| formula | space group | system | functional | remark | result |
|---|---|---|---|---|---|
| HfZrO₄ | Pc, No. 7 | Si–O defect pair (Si_Hf–Oᵢ), polar orthorhombic phase, Hf and Zr in alternate (001) planes, charge -1, spin 1/2, about C1 symmetry, nucleus: Hf with 7 O at 2.04 to 2.22 Å, 3.42 Å from the atom with the most spin | HSE06 hybrid DFT | this charge is never the stable one | Voronoi atomic spin population ρ 0.003 electrons; Nd↑ − Nd↓ in the atom's PAW sphere 0.001 electrons |
| Ru₂Al₃ | I4/mmm, No. 139 | Zr at the Al position, most favorable crystallographically distinct site | r2SCAN meta-GGA | - | Bader charge on Zr 1.60 e; local magnetic moment on Zr 0 μ_B; V_rel 8.9 Å^3; nearest Zr–Ru separation 2.71 angstrom; nearest Zr–Al separation 2.85 angstrom |
| Ni₂Al₃ | P3̄m1, No. 164 | off-center F on Al's site, Al site, Wyckoff position 2d | RPBE | not checked against measurements; a lower pair with a displaced host atom isn't counted; only metastable, as the same atoms are lower as a pair | E_f − E_f,min for F sites, Ni-rich limit bounded by zero native defect formation energy 1.89 eV |
| the reaction Al(CH3)3* → Al(CH3)2* + CH3* on Ru(0001) precovered with 11.8 F per nm² | - | 1.02 nm² cell | rev-vdW-DF2 | this method missed its lab check on clean surfaces' barriers; it may split as it lands; no saddle, as the path falls straight to the products; the top lies below the separated reactants or products | top of the proposed energy profile, referenced to the adsorbed reactant -0.10 eV |
| cubic ZnS | - | vacant S site, net spin moment: 1 μB for charge +1, 0 μB for charge 0 | DD-r2SCAN + one-dimensional multiphonon theory with HSE06 coupling | one charge is never the lowest (negative U); one vibration describes it poorly; from an extrapolated curve; other routes probably dominate; such values missed their lab check badly, and real capture can be far faster | hole capture cross section by direct multiphonon emission at room temperature for the defect in charge state 0 2.1e-15 cm² |
| Nb | Im-3m | free-standing 1.17 nm thick (110) film, 5 atomic layers, with 6.4 F atoms/nm² adsorbed in an ordered layer on the top face | r2SCAN meta-GGA | - | relaxed interlayer distance between layers 1 and 2 from the top 2.277 angstrom; relaxed interlayer distance between layers 2 and 3 from the top 2.342 angstrom; relaxed interlayer distance between layers 3 and 4 from the top 2.354 angstrom |
| rutile TiO2 | P42/mnm | Mg on Ti's site next to interstitial H, charge -1, C1 symmetry, local vibrational mode: the highest of 2, mainly a stretch of O-H | PBEsol at r2SCAN's lattice | the perfect host has unstable modes in r2SCAN | harmonic vibrational wavenumber 3346 cm⁻¹ |
| single bismuth adatom on a bare RuAl(110) surface | - | - | RPBE | the same calculation in r2SCAN+rVV10 missed its lab check on metal adatoms | E_ads (vs. isolated atom, negative = bound) -3.223 eV |
| (101) face of alpha-cristobalite SiO₂ carrying 4.9 hydroxyls per square nanometre as single silanols | - | C atom (in C2H6Al; bonded to 2 H, C and Al) of the adsorbed product of the step O-AlEt2* → O-AlHEt* + CH2=CH2 (earlier: AlEt3 monomer binds at O-H and loses Et as C2H6), areal coverage of 0.61 per square nanometer | r2SCAN ΔSCF on r2SCAN+rVV10 geometries | its lab check passed, but had no case like this; the product may have lower forms | C 1s core ionization energy (relative to the vacuum level of the surface with no adsorbate, calibrated using one experimental peak) 288.86 eV |
| Ge | Fd-3m | Se on Ge's site at the 30° Shockley partial, Burgers vector 1/6⟨112⟩, line along ⟨110⟩, glide plane (111), core structure: glide set, with its core atoms paired along the line, one defect per 16.1 Å of line | HSE06 on r2SCAN geometries | not checked against measurements; an electronic state is unsure | most stable charge state at the dislocation core with the Fermi level at mid-gap 0.00 e; thermodynamically stable defect charge state in bulk, midgap Fermi level 1 e; charge transition level ε(+2/+1) in the bulk, relative to the VBM 0.35 eV; charge transition level ε(+1/0) in the bulk, relative to the VBM 0.64 eV |
| gas-phase ion-pair formation e⁻ + FeCpEt(CO)2 → FeCp(CO)2⁻ + C2H5⁺ + e⁻ | - | - | PBE0-D3(BJ)//ωB97X-D3(BJ) | not checked against measurements; the double hybrid and the other functionals disagree | 0 K thermochemical threshold energy 8.57 eV |
| non-crystalline GeO₂ | - | one He atom, site of lowest insertion energy in one supercell, nearest atom of the unperturbed glass 3.26 Å from its center, tightest contact He–O 3.26 Å | rev-vdW-DF2 on r2SCAN+rVV10 geometries | not checked against measurements; a learned potential made the glass | E(host + dissolved gas) − E(host) − E(free gas) -0.06 eV |
| 4H-SiC | - | vacancy–H defect pair (Va_C–Hᵢ), at the h site of C, total magnetic moment 0 μ_B for q = +3 and 1 μ_B for q = +2, metastable configuration for q = +3 | r2SCAN meta-GGA | one charge is never the lowest (negative U); the carrier changes its orbital on the way; one vibration describes it poorly; such barriers missed their lab check, and real ones can be far lower | classical h⁺ capture barrier (CCD curve crossing, q_initial = +2) 0.03 eV; Marcus hole-capture barrier, q = +2 0.03 eV |
| substitutional P at the Si dangling-bond site (three N neighbours) near the interface between Si₃N₄ and the polar faces of GaN | - | 5.1 Å from the N-face GaN (0001̄) interface (interface 2) into the amorphous Si₃N₄ | TASK | one site in one model; a metastable level in HSE06; the glass itself may hold the carrier; the defect moves or rebonds away from this site; the same calculation in HSE06 missed its lab check | defect transition level (+2/+1) above EV of GaN 0.84 eV |
| oxygen vacancy near the a-HfO₂/a-SiO₂ interface (model 2) | - | 1.2 Å into the amorphous SiO2 from interface 1, total charge 0, reaction: Si-Si + HF → Si-F + H-Si | r2SCAN+rVV10 + transition-state theory with a kT/h prefactor | one path at one site in one model; an end point may not be fully relaxed; may include a change elsewhere in the stack; the products have a lower arrangement; not checked against measurements | log10 of the ZPE-corrected reverse rate constant in s⁻¹ at 125 °C -11.0; log10 of the ZPE-corrected reverse rate constant in s⁻¹ at 400 °C -1.0 |
| lithium-doped HfO₂ in the polar Pca2_1 phase, Li on 6.25% of cation sites with compensating V_O on 4.69% of O sites | - | unstressed, disorder represented by a single Hf₃₀Li₂O₆₁ quasirandom cell | HSE06 hybrid DFT | not checked against measurements; uncertain, as one strain is very soft | VRH bulk modulus 193 GPa; G_VRH 88 GPa |
| AbC BcA-stacked SnSSe/SnSe₂ heterobilayer with SnSSe on top, ordered Se-Sn-S from the bottom | - | site order bottom to top, uppercase = anion, coherently strained layers | rev-vdW-DF2 with spin-orbit coupling | not checked against measurements | E_VBM(Γ) − E_vac (top side) -6.309 eV; fraction of the VBM probability density in layer 1 from the bottom 93 %; fraction of the VBM probability density in layer 2 from the bottom 7 %; EC(M) − E_vac,top -5.961 eV; proportion of the conduction-band-edge state localised in layer 1 from the bottom 54 %; proportion of the conduction-band-edge state localised in layer 2 from the bottom 46 % |
| clean InP(110) slab | - | etch step CH3Cl(g) → CH3 (on 1 P) + Cl (on 1 In) (CH3Cl breaking its C-Cl bond), surface area of 1.47 nm² per cell | rev-vdW-DF2//r2SCAN+rVV10 | not checked against measurements | Ea from the adsorbed state 0.54 eV; energy of the TS referenced to the separated reactants 0.05 eV; activation energy of the reverse reaction 1.69 eV |
| Si₃H₈* → SiH₃SiH₂* + SiH₃* on F-precovered, Si-terminated TaSi₂(101̄2) (15.7 F/nm²) | - | in-plane cell area 1.53 nm² | r2SCAN+rVV10//rev-vdW-DF2 | the same calculation in rev-vdW-DF2 missed its lab check on clean surfaces' barriers; the surface itself rearranges; the layer rearranges into a lower form than its reference; an adsorbed state may be short-lived; it may split as it lands; the layer has a lower arrangement that the search missed; counts from the reactant's rearranged layer; the search may have missed a lower arrangement of the layer; may include a further rebuilding of the surface; no saddle, and the path may rise further | top of the proposed energy profile, referenced to the adsorbed reactant 2.90 eV |
| AlN(101̄0) with coadsorbed NH₂ and H, one on each first-layer Al and N atom, respectively | - | Ti atom (bonded to 4 Cl, and to 2 N of the surface) of intact adsorbed TiCl4, areal coverage of 1.08 per square nanometer | PBEsol ΔSCF on r2SCAN+rVV10 geometries | not checked against measurements; less sure, as electrons probably drifted into a level that the hole pulls down; less sure for a transition metal in a compound | Ti 2p3/2 CLS relative to Ti coordinated to 4 Cl in an isolated TiCl₄ molecule -3.19 eV |
| the aqueous cleavage of the Y-O bond of Y(OH)2(H2O)-OY(OH)2(H2O) (a cluster model of Y2O3) by H3PO4 | - | 3 further explicit waters, etchant at 1 mol/L, a path on which the metal first binds the new group | PBE0-D3(BJ)/SMD//B3LYP-D4 | this method missed its lab check; in ωB97M-V/SMD it lies below a neighboring minimum, so is no barrier from that side; includes the metal's uptake of water; the metal may hold too few waters; forms with a further bridge, which can be much lower, were left out | Gibbs free energy of TS2 (Y–O bond formation with H transfer) relative to the separated reactants at 25 °C -126.5 kJ mol⁻¹; relative Gibbs energy of TS3 (Y-O scission, 25 °C, separated reactants = 0) -124.5 kJ mol⁻¹ |
| the reaction Si(CH3)3(OC(CF3)(CHC(CF3)(O)))* → Si(CH3)2(OC(CF3)(CHC(CF3)(O)))* + CH3* on Cu(111) | - | - | harmonic transition-state theory on optB88-vdW//rev-vdW-DF2 | the same calculation in rev-vdW-DF2 missed its lab check on barriers | log10 k_fwd (s⁻¹) at 200 °C -6.5; log10 k_fwd (s⁻¹) at 300 °C -3.1; log10 k_fwd (s⁻¹) at 400 °C -0.7; log10 of the site-normalized backward rate constant in s⁻¹ at unit coverages, 300 °C 3.5; log10 of the fraction of gas-phase collisions with the surface that lead to reaction at 300 °C -14.0 |
| interstitial Co in amorphous Zn₂SiO₄ | - | charge +1, Fermi level at the gap centre, ⟨lowest-energy site⟩ averaged over the simulation cells | r2SCAN meta-GGA | not checked against measurements; a learned potential made the glass; charge or spin leaves the guest in some cells | heat of solution relative to bulk Co 0.36 eV; E_sol vs. isolated Co atom -4.27 eV |
| transition state of the gas-phase ligand exchange Sb(N(CH3)2)3 + BH3 → SbH(N(CH3)2)2 + BH2N(CH3)2 | - | singlet pathway | ωB97X-D3(BJ) | - | forming B–N bond length 1.50 angstrom; Mayer bond order (MBO) of the B–N bond being formed 0.92 |
| monoclinic ZrO₂ | - | Ti–F defect pair (Ti_Zr–Fᵢ), charge -2, spin 1/2, about C1 symmetry, nucleus: Ti with 7 O at 1.97 to 2.44 Å, part of the defect and with the most spin | r2SCAN on HSE06 geometries | transition-metal guests' couplings missed their lab check; much of the isotropic part may be the PAW potential's error; the orbital term is left out, and may be large; in a test radical the isotropic part was over 25% off the all-electron value | isotropic part of the ⁴⁷Ti hyperfine tensor 20.7 MHz |
| SiO₂ film on (11̄00)-oriented 4H-SiC | - | C atom (bonded to 4 Si at 1.84 to 1.93 Å; 2.1 Å from the defect's centre; 2.9 Å into the 4H-SiC from the interface) at interstitial H (charge -1; 1.7 Å into the 4H-SiC from the interface) in a stack | HSE06 hybrid DFT | one small model of the interface | ground-state intrinsic atomic orbital charge q_IAO of C -1.06 e |
| amorphous In-Ga-Zn-O (In:Ga:Zn = 5:1:6) | - | In atom (bonded to 6 O; 3.68 Å from the defect) at an O vacancy holding one H (charge +1; as H on metal; the missing O was bonded to 1 In and 2 Zn; nearest metals Zn at 1.9 Å, Zn at 2.0 Å, In at 2.3 Å, Zn at 2.8 Å and Zn at 3.1 Å) | r2SCAN meta-GGA | not checked against measurements; a learned potential made the glass; includes a lasting rearrangement of the glass; without the cell's charged background, about 0.2 eV higher per unit of positive charge; with the core hole its sign may differ | initial-state indium 1s core-electron binding energy minus its mean value in the film without defects -0.19 eV; initial-state In 1s core-level shift (CLS) from the same atom's binding energy in the pristine structure -0.07 eV |
| amorphous In-Ga-Zn oxide (In:Ga:Zn = 2:3:1) | - | In atom (bonded to 4 O and 1 H; to 4 O without the defect; 2.02 Å from the defect) at interstitial H (charge -1; as H on metal; nearest metals In at 2.0 Å, In at 2.0 Å, Ga at 2.6 Å, Zn at 3.2 Å and In at 3.3 Å) | r2SCAN meta-GGA | such values missed their lab check, which had only other elements; a learned potential made the glass; usually not the lowest form at this charge | ¹¹⁵In quadrupolar coupling constant C_Q -270 MHz; EFG tensor asymmetry 0.45 |
| the aqueous cleavage of the Ga-N bond of Ga(NH2)2(NH3)-NHGa(NH2)2(NH3) (a cluster model of GaN) by HF | - | 3 further explicit waters, etchant at 1 mol/L, an alternative to the lowest path found, a path on which the metal first binds the new group | LC-ωPBE-D3(BJ)/SMD//B3LYP-D4 | this method missed its lab check; the metal has fewer neighbors than in many solids, so may react far more easily than its film; the metal may hold too few waters; ωB97M-V's barriers on metals are below measured ones; forms with a further bridge, which can be much lower, were left out | maximum Gibbs energy rise from the reactants or any minimum to a later transition state at 25 °C 71.1 kJ mol⁻¹ |
| amorphous In-Ga oxide (In:Ga = 1:1) | - | In atom (bonded to 6 O; 3.50 Å from the defect) at interstitial H (charge -1; as H on metal; nearest metals Ga at 1.7 Å, In at 1.9 Å, Ga at 2.9 Å, Ga at 3.0 Å and In at 3.5 Å) | r2SCAN meta-GGA | not checked against measurements; a learned potential made the glass; usually not the lowest form at this charge; without the cell's charged background, about 0.2 eV higher per unit of positive charge; with the core hole its sign may differ | initial-state indium 1s core-electron binding energy minus its mean value in the film without defects -0.21 eV; initial-state In 1s core-level shift (CLS) from the same atom's binding energy in the pristine structure -0.03 eV |
| monoclinic HfO₂ | P2₁/c, No. 14 | Sr–Li defect pair (Sr_Hf–Liᵢ), charge 0, spin 1/2, about C1 symmetry, nucleus: Li with 4 O at 1.83 to 2.01 Å and 3 Hf at 2.57 to 2.76 Å, part of the defect, 2.79 Å from the atom with the most spin | HSE06 hybrid DFT | this charge is never the stable one | contact hyperfine coupling to the lithium-7 nucleus -1.86 MHz; ⁷Li dipolar hyperfine coupling T (A∥ = a_iso + 2T) 1.64 MHz; quadrupole coupling constant χ(⁷Li) -0.25 MHz; asymmetry parameter of the electric-field-gradient (EFG) tensor 0.84; Voronoi atomic spin population ρ -0.004 electrons; spin-up minus spin-down p occupation in the atom's PAW sphere -0.001 electrons |
| Cu substituting for Mo at the coincidence interface of tetragonal MoSi₂(110) with Si-terminated 3C-SiC(111) | - | one solute per 0.71 nm² of interface, lattice-matched at 4:9 surface cells with a 0.1° twist, mismatch strain of -2% and -2.3% taken up by SiC | r2SCAN meta-GGA | this method missed its lab check; an idealized interface, with no sites tried inside the SiC | free-surface minus interface segregation energy per solute atom (Rice-Wang, negative = embrittling), with the solute on the MoSi₂ fracture surface -0.88 eV; ΔW_sep (solute on the MoSi₂ fracture surface) -0.20 J/m² |